ωB97M-V/C-PCM//B3LYP-D4 predicts that Si-O hydrolysis of Si(OH)3-OGa(OH)2(H2O) (Ga silicate cluster) aided by H3PO4(aq) (3 added explicit waters, c(etchant) = 1 mol/L, associative path instead of the lowest path located) (remark: this method missed its lab check; the metal has fewer neighbors than in many solids, so may react far more easily than its film; the metal may hold too few waters; forms with a further bridge, which can be much lower, were left out) has a free energy of activation ΔG_act (25 °C, max. rise from reactants or any prior minimum) of 82.6 kJ/mol.

ωB97M-V/SMD//B3LYP-D4 gives the Si(OSiH3)(GeH3)2-GeH3 + CH3C(O)OOH reaction in water (Si–Ge bond oxidation, cluster model of SiGe under native oxide) (oxidation by a one-step mechanism, 1 mol dm⁻³ etchant, 3 explicit water molecules added) (remark: this method missed its lab check; ωB97M-V's barriers for Ge and SiGe are far above those from measured etch rates) a free energy of activation ΔG_act (25 °C, max. rise from reactants or any prior minimum) of 98.7 kJ/mol, a per-bond log10 TST rate (rate in s⁻¹) for 1 M etchant at T = 25 °C of -4.5 and a per-bond log_10(k_TST/L mol⁻¹ s⁻¹) at 25 °C in the dilute limit of -4.5.

ωB97M-V/C-PCM//B3LYP-D4 gives the aqueous oxidation of the Ge-H bond of GeH2(GeH3)-H (a cluster model of germanium) by H2O2 (3 further explicit waters, etchant at 1 mol/L, one-step oxidation) (remark: this method missed its lab check; B3LYP-D4 and ωB97M-V disagree, so the saddle may be misplaced; probably too high, as this functional overestimates saddles with a long O-O bond; ωB97M-V's barriers for Ge and SiGe are far above those from measured etch rates) a free energy of activation ΔG_act (25 °C, max. rise from reactants or any prior minimum) of 180.4 kJ/mol and a per-bond log10 TST rate (rate in s⁻¹) for 1 M etchant at T = 25 °C of -18.8.

r2SCAN-D4/SMD//B3LYP-D4 gives the Si–Si bond-breaking reaction between HF2⁻ and Si(GeH3)(SiH3)(OH)-SiH3, a cluster model for SiGe, in water (3 added explicit waters, c(etchant) = 1 mol/L, associative path instead of the lowest path located) (remark: this method missed its lab check) a free energy of activation ΔG_act (25 °C, max. rise from reactants or any prior minimum) of 82.8 kJ/mol.

ωB97M-V/C-PCM//B3LYP-D4 gives the aqueous cleavage of the Si-N bond of Si(NHSiH3)2F-NHSiH3 (a cluster model of silicon nitride) by water (helped by ethylenediamine) (3 further explicit waters, etchant at 1 mol/L, a second alternative to the lowest path found, associative path) (remark: this method missed its lab check; ωB97M-V's Si-N barriers are far below those from measured etch rates) a free energy of activation ΔG_act (25 °C, max. rise from reactants or any prior minimum) of 49.6 kJ/mol.

ωB97M-V/SMD//B3LYP-D4 predicts that the aqueous cleavage of the Ge-H bond of GeH(GeH3)2-H (a cluster model of germanium) by OH⁻ (3 further explicit waters, etchant at 1 mol/L, direct path with no adduct) (remark: this method missed its lab check; rough, as its top isn't a saddle; ωB97M-V's barriers for Ge and SiGe are far above those from measured etch rates) has a free energy of activation ΔG_act (25 °C, max. rise from reactants or any prior minimum) of 121.4 kJ/mol, a per-bond log10 TST rate (rate in s⁻¹) for 1 M etchant at T = 25 °C of -8.5 and a per-bond log_10(k_TST/L mol⁻¹ s⁻¹) at 25 °C in the dilute limit of -8.5.

r2SCAN-D4/SMD//B3LYP-D4 gives aqueous-phase silicon–oxygen bond cleavage by HF2⁻ in hydrogen silsesquioxane modeled as the SiH(OH)2–OSiH3 cluster (3 additional explicit water molecules, 1 M etchant, associative mechanism) (remark: this method missed its lab check) a free energy of activation ΔG_act (25 °C, max. rise from reactants or any prior minimum) of 30.3 kJ/mol and a per-bond log10 TST rate (rate in s⁻¹) for 1 M etchant at T = 25 °C of 7.5.

ωB97M-V/SMD//B3LYP-D4 gives the aqueous oxidation of the Ge-Sn bond of Ge(OH)3-SnH3 (a cluster model of GeSn) by HO2⁻ (3 further explicit waters, etchant at 1 mol/L, multistep oxidation) (remark: this method missed its lab check) a free energy of activation ΔG_act (25 °C, max. rise from reactants or any prior minimum) of 58.8 kJ/mol, a per-bond log10 TST rate (rate in s⁻¹) for 1 M etchant at T = 25 °C of 2.5 and a per-bond log_10(k_TST/L mol⁻¹ s⁻¹) at 25 °C in the dilute limit of 2.5.

LC-ωPBE-D3(BJ)/SMD//B3LYP-D4 gives Si-O scission by H3PO4 (aqueous, HSQ cluster model SiH(OH)2-OSiH3) (with 3 extra explicit solvent waters and 1 molar etchant, a second alternative (associative) to the lowest-lying pathway found) (remark: this method missed its lab check) a free energy of activation ΔG_act (25 °C, max. rise from reactants or any prior minimum) of 71.1 kJ/mol.

r2SCAN-D4/SMD//B3LYP-D4 predicts that the aqueous oxidation of the Si-Si bond of Si(AsH2)(SiH3)(OH)-SiH3 (a cluster model of silicon with arsenic) by H2O2 (3 further explicit waters, etchant at 1 mol/L, multistep oxidation) (remark: this method missed its lab check) has a free energy of activation ΔG_act (25 °C, max. rise from reactants or any prior minimum) of 65.2 kJ/mol and a per-bond log10 TST rate (rate in s⁻¹) for 1 M etchant at T = 25 °C of 1.4.

LC-ωPBE-D3(BJ)/SMD//B3LYP-D4 gives the cleavage of the Ge–Si bond by aqueous F⁻ in the GeH(OH)2-SiH3 cluster model of SiGe (3 extra explicit H2O, [etchant] = 1 M, direct, adduct-free alternative to the lowest pathway found) (remark: this method missed its lab check; ωB97M-V's barriers for Ge and SiGe are far above those from measured etch rates) a free energy of activation ΔG_act (25 °C, max. rise from reactants or any prior minimum) of 154.0 kJ/mol.

r2SCAN-D4/SMD//B3LYP-D4 predicts that OH⁻ attack on a Si(NH2)3-NHBH2 cluster representing SiBN with Si–N bond rupture in aqueous medium (3 additional explicit water molecules, 1 M etchant, associative mechanism) (remark: this method missed its lab check; ωB97M-V's Si-N barriers are far below those from measured etch rates) has a free energy of activation ΔG_act (25 °C, max. rise from reactants or any prior minimum) of 63.2 kJ/mol and a per-bond log10 TST rate (rate in s⁻¹) for 1 M etchant at T = 25 °C of 1.7.